Task: estimate the r2SCAN+rVV10 result for Na2BiInTe4 [P2/m].
Answer: quadrupole coupling size (In) 11.7 MHz and highest NQR line (In) 1.91 MHz

Task: estimate the DFT (r2SCAN) result for MgAu7Ga2Bi2 [C2/m].
Answer: states at the Fermi level 0.39 per eV per atom

Task: estimate the DFT (r2SCAN) result for TaNb14Pd [Cmmm].
Answer: nearest neighbours (Nb–Nb) 2.79 Å, nearest neighbours (Ta–Nb) 2.80 Å and nearest neighbours (Nb–Pd) 2.83 Å

Q: What does r2SCAN+rVV10 give for C12H10N2O3 [P-1]?
A: The energy above hull is 357 meV/atom, the cohesive energy is 5.05 eV/atom and the density is 1.51 g/cm³.